Q: What does PET-OMat-S (machine-learned potential) give for Ga4AlP2As3 [R3m]?
A: The G_H is 41.98 GPa, the Hill-averaged Young's modulus is 104.1 GPa, the C11 is 129.3 GPa, the C12 is 39.18 GPa, the C13 is 30.54 GPa and the C33 is 139.4 GPa.

Q: What does PBEsol give for MgRuSn4 [I4/mcm] (remark: doubtful)?
A: The D(E) averaged from about 0.4 eV below to about 0.4 eV above E_F is 0.215 states/eV per atom.

Q: What does HSEsol give for CdInGaSe4 [I-4]?
A: The calculated band gap E_g is 1.8 eV.

Q: What does LDA give for CuGaI3Br [Cm] (remark: doubtful: it includes the strain energy of another functional's geometry)?
A: The alloy formation enthalpy from the C2/m parent compounds CuGaBr4 and CuGaI4 is 6.268 meV/atom.